{"formula": "BeSrGe", "sg": "P6_3/mmc", "xc": "r2SCAN", "modulus of elasticity in shear [GPa]": 49, "tensile modulus [GPa]": 114}
{"formula": "IrIn11Si12Se36", "sg": "P321", "xc": "HSE06+D3", "volume per atom [Å3/atom]": 23.3}
{"formula": "Zn2Hf2GeSi", "sg": "C2/m", "case": "(112) surface plane", "xc": "r2SCAN", "WF [eV]": 4.41}
{"formula": "Bi2Nb13K", "sg": "P4/nmm", "xc": "r2SCAN+rVV10", "volumetric mass density [g/cc]": 7.64, "ΔE vs. competing phases [meV per atom]": 43, "cohesive energy E_c [eV atom⁻¹]": 5.91, "D(E_F) [per eV per atom]": 1.03}
{"formula": "AlBiTeO6", "sg": "P-31c", "xc": "r2SCAN", "magnetic moment [μB per atom]": 0.00}
{"formula": "Sr5Si2BrF", "sg": "I4/mcm", "xc": "r2SCAN", "magnetic moment [μB per atom]": 0.00}
{"formula": "Ti5O25As6", "sg": "P-31c", "case": "neutral O-site vacancy (VO)", "xc": "HSE06", "vacancy-induced change in total magnetic moment [μB]": 0.00}
{"formula": "MgLi2Cl4", "sg": "Cmmm", "xc": "HSE06", "theoretical smallest direct gap [eV]": 7.35}
{"formula": "Cu2KGeSe4", "sg": "I-42m", "xc": "r2SCAN+rVV10", "E_form [eV atom⁻¹]": -0.47}
{"formula": "Hf2GeTe2", "sg": "P63/mmc", "xc": "r2SCAN+D4", "E_form [eV atom⁻¹]": -0.82}
{"formula": "Au5NiCa6", "sg": "P4/mmm", "case": "(201) surface plane, ISPIN = 1", "xc": "r2SCAN", "surface energy [J/m^2]": 0.77}
{"formula": "Mg4Te2SeS", "sg": "I-42m", "xc": "r2SCAN+rVV10", "E_form [eV atom⁻¹]": -1.25}
{"formula": "SiTeSe", "sg": "Cc", "xc": "HSE06", "theoretical smallest direct gap [eV]": 2.63, "theoretical E_g^SOC [eV]": 2.23}
{"formula": "half-Heusler NbIrGe", "sg": "F-43m", "xc": "r2SCAN", "volumetric mass density [g/cc]": 11.07, "ΔE vs. competing phases [meV per atom]": -200, "cohesive energy E_c [eV atom⁻¹]": 6.54}
{"formula": "Kurrol's salt (NaPO3)", "sg": "P2_1/c", "xc": "r2SCAN", "theoretical band gap [eV]": 6.12}
{"formula": "Y4O3I4", "sg": "Pmm2", "xc": "HSE06", "theoretical smallest direct gap [eV]": 1.71, "theoretical E_g^SOC [eV]": 1.54}